DFT results

At the HSE06 level, Y₃IrO₆ (213̄4) (R3̄) (outermost layer YO₂, subsurface YIrO₂, from the bulk band edges) shows an EA of 0.53 eV.
According to r2SCAN with HSE06 band edges, the point defect Cl_S in K₂ZnSb(SH)S₃ (P1̄) (atomic position 2i: 0.01, 0.8, 0.29) has a number of unpaired electrons in the +1 charge state of 0.00, a number of unpaired electrons in the 0 charge state of 1 and a number of unpaired electrons in the -1 charge state of 0.00.
According to r2SCAN with HSE06 band edges, the point defect B_Ge in hexagonal-diamond Ge (P6₃/mmc) (at the chemical potential limit most favorable to the defect) has a ΔEf(q = 0) with the Fermi energy at the VBM of 0.87 eV and a ΔEf(q = -1) with the Fermi energy at the VBM of 0.89 eV.
At the r2SCAN+rVV10 level, the (001) surface of Cd4Te3Se (Pmm2) (ending in half a plane of Cd over 2 Te, from the bulk band edges) shows a VBM depth below vacuum of 5.29 eV.
At the HSE06 level, La_Zr-N_O in ZrSiO₄ (I4₁/amd) shows an Eb for La_Zr⁻ + N_O²⁺ -> (La_Zr–N_O)⁺ (> 0 is attractive) of 0.75 eV, an Eb for La_Zr⁻ + N_O⁺ -> (La_Zr–N_O)⁰ (> 0 is attractive) of 0.40 eV, an Eb for La_Zr⁻ + N_O⁰ -> (La_Zr–N_O)⁻ (> 0 is attractive) of -0.19 eV and an Eb for La_Zr⁻ + N_O⁻ -> (La_Zr–N_O)²⁻ (> 0 is attractive) of -0.62 eV.
At the r2SCAN level, LaPtSn₃ (001) (Cmmm) (outermost layer a half layer of LaSn, subsurface PtSn₂) shows a perpendicular relaxation of the outermost lanthanum atoms away from the slab's central plane of -0.41 Å and a perpendicular relaxation of the outermost tin atoms away from the slab's central plane of 0.09 Å.
According to DD-RSH-CAM, the point defect Va_Ag in AgCuHgSiSe₄ (I4̄) has a (0/−) charge transition level above the VBM of 0.04 eV and a (0/−) charge transition level below the CBM of 1.09 eV.
According to r2SCAN with HSE06 band edges, the point defect Va_Mg in MgSiP₂ (Pna2₁) (remark: further charges may be stable) has a (−/2−) charge transition level above the VBM of 1.16 eV and a (−/2−) charge transition level below the CBM of 1.38 eV.
According to HSE06, the point defect P_In in In₃GaP₄ (P4̄3m) has a (2+/+) charge transition level above the VBM of 1.08 eV, a (2+/+) charge transition level below the CBM of 0.49 eV, a (+/0) charge transition level above the VBM of 1.23 eV and a (+/0) charge transition level below the CBM of 0.34 eV.
At the r2SCAN level, the (112) surface of MgSO4 (Cmcm) (ending in O over O and O) shows a perpendicular relaxation of the outermost oxygen atoms away from the slab's central plane of -0.08 Å.
At the HSE06 level, the point defect Br_Se in LaSeF (P6₃/mmc) shows a (+/0) charge transition level above the VBM of 2.61 eV and a (+/0) charge transition level below the CBM of 0.02 eV.
At the r2SCAN with HSE06 band edges level, the point defect Be_B in Ca₃SbBO₃ (P6₃/mmc) (remark: further charges may be stable) shows a ZPL (e⁻ capture at q = 0) of 2.42 eV, a Franck-Condon shift dFC for capture of an electron by a center of charge 0 of 0.33 eV, a mean phonon energy Eph for capture of an electron by the 0 charge state of 50 meV, a lower-bound estimate of the Huang–Rhys parameter S for electron trapping in charge state 0 of 6.7, a configuration-coordinate crossing-point barrier for electron capture by the 0 charge state of 3.26 eV and a peak photon energy emitted if electron capture by the 0 charge state is radiative of 2.09 eV.
According to r2SCAN, a self-trapped electron in KNb3O8 (Cmcm) has a self-trapping energy EST of 0.02 eV, an energy level below the conduction band minimum of 0.78 eV and a strain energy of the distorted lattice of 0.76 eV.
According to r2SCAN+rVV10, the (10-10) surface of CsScCl3 (P63/mmc) (ending in CsCl over 2 Cl) has an electron work function of 1.31 eV.
At the r2SCAN level, a dilute Cr solute in ZrSnTe (P4/nmm) (remark: it replaces Zr) shows a heat of solution ΔH_sol at the solubility limit of 0.90 eV, a ΔV of 0.1 Å³ per solute atom and an impurity moment μ_imp of 3.9 μ_B.
At the r2SCAN with HSE06 band edges level, C vacancy in Cs2C2O4 (P21/c) (site 4e at 0.33 0.61 0.67, in the growth that favours it most) (remark: further charges may be stable) shows a formation energy for EF in the middle of the band gap of 2.78 eV.